DFT results

Within rev-vdW-DF2, Ir(CH2CHCH2)(CO)2(a) → Ir(CO)2(a) + CH2CHCH2(a) on the iridium (111) surface is found to have an Ir–C distance in the transition state, breaking bond of 2.38 Å, a TS imaginary mode frequency with a frozen slab (absolute value) of 199 cm-1, a net Bader charge of the adsorbate at the transition state of -0.20 e and a zero-point energy correction to the forward activation energy of -0.09 eV.
The 13 non-hydroxyl O atoms (those within 4 Å of the defect) at interstitial H (charge +1; as a hydroxyl; nearest metals In at 2.6 Å, In at 2.7 Å, In at 2.7 Å, In at 2.8 Å and In at 3.0 Å) in amorphous InZnO_x (In/Zn = 5/1) was studied in r²SCAN (remark: not checked against measurements; a learned potential made the glass; without the cell's charged background, about 0.2 eV higher per unit of positive charge), where its site-averaged initial-state O 1s CLBE shift relative to the same sites without the defect equals 0.12 eV.